DFT results

Sn3GaAg4Ba2 (space group P-4m2) / DFT-r2SCAN / ε′(633 nm) -6.6 / dielectric loss factor ε″ at 633 nm wavelength 9.9
Y2Ir3CuAl4 (space group P-4m2) / DFT-r2SCAN / ε′(633 nm) -5.9 / dielectric loss factor ε″ at 633 nm wavelength 16
GaZnMg (space group Amm2) / DFT-r2SCAN / ε′(633 nm) -11 / dielectric loss factor ε″ at 633 nm wavelength 25
Rh2Hf3C2 (space group I4/mmm) / DFT-r2SCAN / ε′(633 nm) 9.2 / dielectric loss factor ε″ at 633 nm wavelength 18
CuCo2Ta (space group P4/mmm) / DFT-r2SCAN / ε′(633 nm) 6.9 / dielectric loss factor ε″ at 633 nm wavelength 37
CoGe4 (space group I4/mmm) / DFT-r2SCAN / ε′(633 nm) 5.7 / dielectric loss factor ε″ at 633 nm wavelength 20
In2PdMg2 (space group I41/amd) / DFT-r2SCAN / ε′(633 nm) -19 / dielectric loss factor ε″ at 633 nm wavelength 16
GaTiCo2 (space group P4/mmm) / DFT-r2SCAN / ε′(633 nm) 22 / dielectric loss factor ε″ at 633 nm wavelength 23
Pt2IrRh (space group Pmm2) / DFT-r2SCAN / ε′(633 nm) -30 / dielectric loss factor ε″ at 633 nm wavelength 28
IrTl2KBr8 (space group P2/m) / r²SCAN+rVV10 / ε′(633 nm) 3.8 / dielectric loss factor ε″ at 633 nm wavelength 2.6
Sc2Pt4GaSn (space group Amm2) / DFT-r2SCAN / ε′(633 nm) 0.75 / dielectric loss factor ε″ at 633 nm wavelength 21
ZrLi2GeTe4 (space group P2/m) / r²SCAN+rVV10 / ε′(633 nm) 8.7 / dielectric loss factor ε″ at 633 nm wavelength 9.6